Simulation summary

With r2SCAN+rVV10, we obtain for m-Li2ZrO3 a net magnetization of 0.00 Bohr magnetons per atom.
Calculations on Ca3Mg4Si4 (Pm) with r²SCAN yield a net magnetization of 0.00 Bohr magnetons per atom.
Calculations on CdI2-type GeS2 with r2SCAN+rVV10 yield a net magnetization of 0.00 Bohr magnetons per atom.
With r2SCAN+rVV10, we obtain for KLuCdTe3 (Cmcm, No. 63) a net magnetization of 0.00 Bohr magnetons per atom.
With r2SCAN+rVV10, we obtain for Be2PoTe (R3m, No. 160) a net magnetization of 0.00 Bohr magnetons per atom.
Calculations on RhIrB2 (P-6m2, No. 187) with r²SCAN yield a net magnetization of 0.00 Bohr magnetons per atom.
With r²SCAN, we obtain for Ru2P (Pnma, No. 62) a net magnetization of 0.00 Bohr magnetons per atom.
Calculations on Ba4PtO6 (R-3c, No. 167) with r²SCAN yield a net magnetization of 0.00 Bohr magnetons per atom.